Simulation summary

Fe2WP12 (Pbcn, #60) | r2SCAN | bulk modulus K 160 GPa
Sr2Cr(CO3)F5 (P21/c) | r2SCAN+U | mean net atomic charge of Sr from Bader analysis 1.74 e | mean net atomic charge of Cr from Bader analysis 2.02 e | mean net atomic charge of C from Bader analysis 2.36 e | mean net atomic charge of O from Bader analysis -1.31 e | mean net atomic charge of F from Bader analysis -0.78 e
MnPS (P2_1/c, #14) | r2SCAN | d ln μ/d ln V of the magnetic moment μ 1.22 | bulk modulus B 105 GPa
Zn2Pd5Ni (Pbam, #55) | r2SCAN + SOC | m_orb(Ni) for M ∥ b 0.071 μ_B | Ni orbital magnetic moment (spin quantization axis along c) 0.073 μ_B
Al3Cr2Ti4C3 (C2/c, #15) | r2SCAN | heat of formation -0.6 eV/atom
ordered Sr3.5Ca0.5RhO6 (R32, #155) | r2SCAN | m* of holes parallel to the (001) plane 2.7 mₑ | effective hole mass along the crystallographic c axis 3.1 mₑ
Tl2VBr4 (Pbam) | r2SCAN+U+rVV10 | V/N 30 A^3/atom
Ir2VTiCa (I-4m2, #119), Mössbauer signal from 193Ir nuclei | r2SCAN | isomer shift (IS) at the Ir site relative to Ir metal 3.00 mm/s
IrSr2P (Amm2, #38) | r2SCAN+rVV10 | mean Sr Bader volume 20.6 Å^3 | mean Ir Bader volume 33.7 Å^3 | mean P Bader volume 28.1 Å^3
WCaSbO6 (C2/c, #15) | r2SCAN+U | mean Ca Bader volume 12.6 Å^3 | mean W Bader volume 9.9 Å^3 | mean Sb Bader volume 9.1 Å^3 | mean O Bader volume 14.8 Å^3
ULaK2Te4 (P2/m, #10) | r2SCAN+rVV10 | U–Te nearest-neighbor distance 3.20 Å | La–Te nearest-neighbor distance 3.23 Å | K–Te nearest-neighbor distance 3.50 Å
Sn2ZnMgSr (I-4m2, #119) | r2SCAN | DOS at the Fermi level 0.27 per eV per atom
Sn2Ba3P4 (C2/c, #15) | r2SCAN+rVV10 | hull distance 98 meV per atom | cohesive energy of the solid 3.95 eV/atom | density 4.49 g/cm3 | ΔHf (incl. SOC) -0.865 eV/atom
IrNbTi2 (P4_2/mmc, #131) | r2SCAN | nearest-neighbour Nb–Nb distance 2.51 Å | nearest-neighbour Ti–Ti distance 2.53 Å | Ti–Ir nearest-neighbor distance 2.81 Å
Tl4SnS3 (P4/ncc) | r2SCAN+rVV10 | m* of holes parallel to the (001) plane 0.42 mₑ | effective hole mass along the crystallographic c axis 1.0 mₑ
GaCu2Ca2 (C2/c, #15) | r2SCAN | unsigned quadrupole coupling constant (QCC) of Cu 34.6 MHz | highest Cu NQR frequency 17.3 MHz | principal component of the electric field gradient at the gallium site -2.00 ×10²¹ V/m² | asymmetry parameter η of the Ga EFG tensor 0.82 | unsigned quadrupole coupling constant (QCC) of Ga 8.27 MHz | highest Ga NQR frequency 4.58 MHz